Calculated properties

1. BaCrO4 (barium chromate) [P2_1/c]: r2SCAN meta-GGA E_hull 0.0 meV per atom, cohesive energy 5.39 eV per atom, calculated density 4.32 g/cm³ [expt.: BaCrO4 (Pnma): density 4.5 g/cm³ (288 K, printed as specific gravity)]
2. Y4Ru2Pt [R-3m]: r2SCAN meta-GGA color coordinate L* 79, colour parameter a* 2, CIE b* 10, C* (CIELAB color) 10